Bi2S2Se (space group Pnma)
functional: r2SCAN+rVV10
G: 17 GPa
modulus of elasticity in tension: 43 GPa